{"formula": "Ca2Pt4AgGa3", "sg": "P-4m2, #115", "xc": "r²SCAN", "real dielectric function ε1(633 nm)": -6.8, "imaginary part of the relative permittivity at 633 nm": 16}
{"formula": "Pd3Pt3Ge2", "sg": "Pmmm, #47", "xc": "r²SCAN", "real dielectric function ε1(633 nm)": 14, "imaginary part of the relative permittivity at 633 nm": 44}
{"formula": "Rh2PdZn3", "sg": "Cmmm, #65", "xc": "r²SCAN", "real dielectric function ε1(633 nm)": -2.2, "imaginary part of the relative permittivity at 633 nm": 17}
{"formula": "Ca2Pt8Si", "sg": "Amm2, #38", "xc": "r²SCAN", "real dielectric function ε1(633 nm)": -7.9, "imaginary part of the relative permittivity at 633 nm": 24}
{"formula": "Hf5NbIn2", "sg": "I4/mmm", "xc": "r²SCAN", "real dielectric function ε1(633 nm)": -0.07, "imaginary part of the relative permittivity at 633 nm": 25}
{"formula": "Sc2ZrRu2", "sg": "Cmmm", "xc": "r²SCAN", "real dielectric function ε1(633 nm)": -0.17, "imaginary part of the relative permittivity at 633 nm": 24}
{"formula": "SrCu2", "sg": "C2/m", "xc": "r²SCAN", "real dielectric function ε1(633 nm)": -7.1, "imaginary part of the relative permittivity at 633 nm": 11}
{"formula": "HfNb2Re3", "sg": "P4/mmm, #123", "xc": "r²SCAN", "real dielectric function ε1(633 nm)": 7.5, "imaginary part of the relative permittivity at 633 nm": 29}
{"formula": "MgPd2In2", "sg": "P-3m1", "xc": "r²SCAN", "real dielectric function ε1(633 nm)": -2.2, "imaginary part of the relative permittivity at 633 nm": 7.7}
{"formula": "PdPt6Sb", "sg": "P4/mmm", "xc": "r²SCAN", "real dielectric function ε1(633 nm)": -9.9, "imaginary part of the relative permittivity at 633 nm": 29}
{"formula": "La2RhAu3", "sg": "Pmm2, #25", "xc": "r²SCAN", "real dielectric function ε1(633 nm)": 0.42, "imaginary part of the relative permittivity at 633 nm": 16}
{"formula": "Ta2Nb5Pt", "sg": "I4/mmm, #139", "xc": "r²SCAN", "real dielectric function ε1(633 nm)": -11, "imaginary part of the relative permittivity at 633 nm": 29}
{"formula": "Mg14ZrSn", "sg": "P-6m2", "xc": "r²SCAN", "real dielectric function ε1(633 nm)": -22, "imaginary part of the relative permittivity at 633 nm": 22}
{"formula": "Ca2Ag2Al", "sg": "Immm", "xc": "r²SCAN", "real dielectric function ε1(633 nm)": -13, "imaginary part of the relative permittivity at 633 nm": 9.7}
{"formula": "GeAs3", "sg": "R-3m, #166", "xc": "r2SCAN+rVV10", "real dielectric function ε1(633 nm)": 13, "imaginary part of the relative permittivity at 633 nm": 15}
{"formula": "ScNi6Ge4", "sg": "P-6m2", "xc": "r²SCAN", "real dielectric function ε1(633 nm)": 1.2, "imaginary part of the relative permittivity at 633 nm": 22}
{"formula": "Zr4RhAg", "sg": "P4/mmm, #123", "xc": "r²SCAN", "real dielectric function ε1(633 nm)": -0.20, "imaginary part of the relative permittivity at 633 nm": 27}
{"formula": "Co2FeGe", "sg": "P4/mmm, #123", "xc": "r²SCAN", "real dielectric function ε1(633 nm)": 8.2, "imaginary part of the relative permittivity at 633 nm": 29}
{"formula": "Zr2PdPt5", "sg": "Pbam, #55", "xc": "r²SCAN", "real dielectric function ε1(633 nm)": 20, "imaginary part of the relative permittivity at 633 nm": 40}
{"formula": "LaZr4S8", "sg": "R-3m, #166", "xc": "r²SCAN", "real dielectric function ε1(633 nm)": 6.2, "imaginary part of the relative permittivity at 633 nm": 0.55}
{"formula": "Y4CAsSe2", "sg": "P2/m, #10", "xc": "r²SCAN", "real dielectric function ε1(633 nm)": 9.9, "imaginary part of the relative permittivity at 633 nm": 4.5}
{"formula": "Ca3Zn4Sn2", "sg": "C2/m, #12", "xc": "r²SCAN", "real dielectric function ε1(633 nm)": -5.7, "imaginary part of the relative permittivity at 633 nm": 26}
{"formula": "MgNiSn4", "sg": "I4/mcm", "xc": "r²SCAN", "real dielectric function ε1(633 nm)": -7.4, "imaginary part of the relative permittivity at 633 nm": 37}
{"formula": "Zr6C5", "sg": "C2/c, #15", "xc": "r²SCAN", "real dielectric function ε1(633 nm)": 7.9, "imaginary part of the relative permittivity at 633 nm": 14}